Computed values

Crystal; Symmetry; System; Functional; Remark; Result
β-Si3N4; -; native Si interstitial (Si_i), net spin 1 μB at charge +3 and 0 μB at charge +2, in a metastable form at charge +2; r2SCAN meta-GGA; "one charge would lose its carrier to a band; from an extrapolated curve; such barriers missed their lab check, and real ones can be far lower"; activation barrier for capture of a hole at charge +2, Marcus model 0.40 eV
MgO; -; Ca atom occupying a Mg lattice site (CaMg), neutral; HSE06 (partly with r2SCAN force constants) + T-matrix and Boltzmann transport; the same calculation in r2SCAN missed its lab check; "lattice thermal conductivity (LTC) with 1 × 10^17 defects/cm^3 at room temperature 54.9 W m⁻¹ K⁻¹; lattice thermal conductivity κL (300 K, 1e18 defects/cm³) 54.8 W m⁻¹ K⁻¹; phonon thermal conductivity at room temperature and a defect density of 1 × 10¹⁹ cm⁻³ 54.0 W m⁻¹ K⁻¹; κL at room temperature with 1 × 10²⁰ defects/cm³ 48.6 W m⁻¹ K⁻¹; lattice thermal conductivity at room temperature for a defect concentration of 1 × 10²¹ cm⁻³ 32.2 W m⁻¹ K⁻¹"
clean (0001) facet of Ru; -; reaction CF3C2H4SH → C3H4F3S* + H* (by S-H scission), 1.01 nm² cell; RPBE//r2SCAN+rVV10; not checked against measurements; reaction energy with the products still adsorbed, referenced to the separated reactants -1.89 eV
ScAl7N8; Cm; P on N's site, an ordered alloy, on the 2a site with 4 Al neighbours at a mean 1.94 Å, with the pure elements as reservoirs; HSE06 hybrid DFT; not checked against measurements; "defect formation energy at mid-gap 2.85 eV; most stable charge state with the Fermi level at midgap 0.00 e; defect formation energy at the valence band maximum (q = +2) 1.00 eV; defect formation energy at the valence band maximum (q = +1) 1.76 eV; defect formation energy at the valence band maximum (q = 0) 2.85 eV"